W2Ti4Si3C3 in C2/c, No. 15; r²SCAN; Bader partial charge averaged over Ti sites 1.52 e; Bader partial charge averaged over W sites 0.91 e; Bader partial charge averaged over Si sites -0.82 e; Bader partial charge averaged over C sites -1.82 e
Tm10S19 in P42/n, No. 86; r²SCAN; Bader partial charge averaged over Tm sites 1.97 e; Bader partial charge averaged over S sites -1.04 e
HfInCuS3 in P21/m, No. 11; r²SCAN; Bader partial charge averaged over Cu sites 0.44 e; Bader partial charge averaged over In sites 0.76 e; Bader partial charge averaged over Hf sites 2.20 e; Bader partial charge averaged over S sites -1.13 e
WTa2Zr in P4/mmm, No. 123; r²SCAN; Bader partial charge averaged over Zr sites 0.83 e; Bader partial charge averaged over Ta sites -0.01 e; Bader partial charge averaged over W sites -0.82 e
CuEuSF in P4/nmm, No. 129; r²SCAN; Bader partial charge averaged over Eu sites 1.59 e; Bader partial charge averaged over Cu sites 0.41 e; Bader partial charge averaged over S sites -1.16 e; Bader partial charge averaged over F sites -0.84 e
In2Nb2Ti4C in I4/mmm, No. 139; r²SCAN; Bader partial charge averaged over Ti sites 1.10 e; Bader partial charge averaged over Nb sites 0.07 e; Bader partial charge averaged over In sites -1.20 e; Bader partial charge averaged over C sites -2.14 e
Mo4Ta3 in R-3m, No. 166; r²SCAN; Bader partial charge averaged over Ta sites 0.55 e; Bader partial charge averaged over Mo sites -0.42 e
At2Cl in C2, No. 5; r2SCAN+rVV10; Bader partial charge averaged over At sites 0.24 e; Bader partial charge averaged over Cl sites -0.49 e
SnCuMg14 in P-6m2, No. 187; r²SCAN; Bader partial charge averaged over Cu sites -2.92 e; Bader partial charge averaged over Sn sites -3.00 e
BaCaPd10 in Pmmm; r²SCAN; Bader partial charge averaged over Ba sites 1.30 e; Bader partial charge averaged over Ca sites 1.48 e; Bader partial charge averaged over Pd sites -0.28 e
AuGe2Se2 in C2/m, No. 12; r2SCAN+rVV10; Bader partial charge averaged over Au sites -0.36 e; Bader partial charge averaged over Ge sites 0.71 e; Bader partial charge averaged over Se sites -0.53 e
Sc3P2S in P-3m1, No. 164; r²SCAN; Bader partial charge averaged over Sc sites 1.70 e; Bader partial charge averaged over P sites -1.80 e; Bader partial charge averaged over S sites -1.48 e
Rh2MgY2 in Immm, No. 71; r²SCAN; Bader partial charge averaged over Y sites 1.58 e; Bader partial charge averaged over Mg sites 1.39 e; Bader partial charge averaged over Rh sites -2.28 e
MgAl2 in I41/amd; r²SCAN; Bader partial charge averaged over Mg sites 1.51 e; Bader partial charge averaged over Al sites -0.76 e
Zn2AuLa3 in P4/mmm, No. 123; r²SCAN; Bader partial charge averaged over La sites 1.25 e; Bader partial charge averaged over Au sites -1.54 e; Bader partial charge averaged over Zn sites -1.11 e
GaInN2 in I-42d, No. 122; r²SCAN; Bader partial charge averaged over In sites 1.53 e; Bader partial charge averaged over Ga sites 1.64 e; Bader partial charge averaged over N sites -1.59 e
HfS2Br2 in P-1, No. 2; r2SCAN+rVV10; Bader partial charge averaged over Hf sites 2.19 e; Bader partial charge averaged over S sites -0.49 e; Bader partial charge averaged over Br sites -0.60 e
InAgY4 in P4/mmm, No. 123; r²SCAN; Bader partial charge averaged over Y sites 0.99 e; Bader partial charge averaged over Ag sites -1.74 e; Bader partial charge averaged over In sites -1.65 e
Cu9Mg2Ca in R-3m, No. 166; r²SCAN; Bader partial charge averaged over Ca sites 1.38 e; Bader partial charge averaged over Mg sites 1.55 e; Bader partial charge averaged over Cu sites -0.50 e
iron distannide (FeSn2) in Fddd, No. 70; r²SCAN; Bader partial charge averaged over Fe sites 0.02 e; Bader partial charge averaged over Sn sites -0.01 e
BaMgIn2 in R-3m; r²SCAN; Bader partial charge averaged over Ba sites 1.23 e; Bader partial charge averaged over Mg sites 1.36 e; Bader partial charge averaged over In sites -1.30 e
tungsten diboride (WB2) in Pmmn, No. 59; r²SCAN; Bader partial charge averaged over W sites 1.01 e; Bader partial charge averaged over B sites -0.50 e
Hf3TiPt2N in Immm; r²SCAN; Bader partial charge averaged over Hf sites 1.81 e; Bader partial charge averaged over Ti sites 1.54 e; Bader partial charge averaged over Pt sites -2.53 e; Bader partial charge averaged over N sites -1.92 e
elemental iron (Fe) in Cmcm, No. 63; r²SCAN; Bader partial charge averaged over Fe sites 0.00 e